AgMnLa₂C in #123 by DFT (r2SCAN) => unscreened free-carrier plasma energy ħω_p 2.78 eV, smallest principal value of unscreened ħω_p 2.19 eV, lowest plasmon excitation energy 10.98 eV, fraction of incident sunlight absorbed by an opaque specimen 49 %, visible light transmission (VLT) through a 10 nm film 32 %, width of the hyperbolic region 0.00 eV
MnCoNi4 in Pmmm by DFT (r2SCAN) => closest Ni–Ni contact distance 2.45 Å, closest Co–Ni contact distance 2.46 Å, closest Mn–Ni contact distance 2.52 Å
CaFe₂CmO₆ in #2 by r2SCAN+U => mean atoms-in-molecules (AIM) basin volume for Ca 11.5 Å^3, mean atoms-in-molecules (AIM) basin volume for Fe 7.0 Å^3, mean atomic basin volume of curium from Bader analysis 15.8 Å^3, mean atoms-in-molecules (AIM) basin volume for O 12.0 Å^3
Sn₄In₃AgBa₂ in #115 by DFT (r2SCAN) => ω_p 4.22 eV, Fermi-surface rms average of v_F 7.87 ×10⁵ m/s, figure of merit ρ_0λ 24.9 ×10⁻¹⁶ Ω m², ω_p,min 1.33 eV, maximum plasma frequency 5.09 eV, ρλ along the most favorable axis 17.6 ×10⁻¹⁶ Ω m²